With r2SCAN meta-GGA, we obtain for orthorhombic In1 Mg3 Y2 [#69] a DOS(EF) of 0.68 per eV per atom.
Calculations on Na3ScNp2Se6 [C2/m] with r2SCAN+rVV10 yield a magnetic moment of 0.67 Bohr magnetons per atom.
Calculations on tetragonal F6 Na1 Pb1 Rb2 [#87] with r2SCAN meta-GGA yield a me* in the ab plane of 2.7 mₑ and an electron effective mass along [001] of 4.8 mₑ.
Calculations on Gd2SiBr2 [P-3m1] with r2SCAN+rVV10 yield an occupation n_5d per Gd atom of 1.9, an occupation n_4f per Gd atom of 7.1, an occupied Gd 4f band center relative to the valence band maximum of -5.25 eV, an occupation n_3p per Si atom of 3.2, an occupied Si 3p band center relative to the valence band maximum of -1.12 eV and an occupation n_4p per Br atom of 5.3.